| Crystal | Symmetry | Case | Method | Result |
|---|---|---|---|---|
| VN | No. 187 | Re_V center | r2SCAN | Bader charge on Re 1.35 e; local magnetic moment on Re 0 Bohr magnetons; defect relaxation volume 2.5 Å3; minimum Re-N distance 2.07 angstrom; minimum Re-V distance 2.66 angstrom |
| WC | No. 187 | interstitial rhenium (Re_i) diffusion | r2SCAN | Bader charge of Re in the lowest-energy configuration -0.10 e; magnetic moment of Re in the lowest-energy state 0 Bohr magnetons; ground-state relaxation volume 20.2 Å3; minimum Re-C distance in the ground state 2.11 angstrom; minimum Re-W distance in the ground state 2.34 angstrom |